DFT results

fluorite-type PtSn₂ (space group Fm3̄m) | rev-vdW-DF2 | DOS near EF (about ±0.4 eV): 0.396 states/eV per atom
Mg2TiO4 (space group P4122), Ga substituting for Mg (6-fold site), 1 in 8 | DFT-PBEsol | total spin moment per cell: 0.999 μ_B | max. atomic spin moment ms: 0.248 μ_B
Cd₂SnO₄ (space group Pbam), neutral interstitial Cd (Cdᵢ), 28-atom simulation cell, with respect to the elemental phases | DFT-PBEsol | E_f: 3.85 eV
Hf₂TaS₄Se₂ (space group P1̄) | HSE06+D3(BJ) | DOS near EF (about ±0.4 eV): 0.220 states/eV per atom
SnSSe (space group P63mc), sheet, 3 layers | DFT (LDA) | average electron effective mass: 0.32 m_0
KHS (space group R3m) | hybrid DFT (HSE06) | theoretical energy band gap: 4.35 eV
Ir₂CuO₆ (100) (space group P4₂/mnm), 4.5 Å thin film | HISS (remark: doubtful: it includes the strain energy of another functional's geometry) | surface energy γ: 1.63 J/m^2
Ir₃RhAl₄ (space group I4/mmm), Pb at the Al position (PbAl), 1 out of 16 | hybrid DFT (HSE06) | substitution energy: 4.88 eV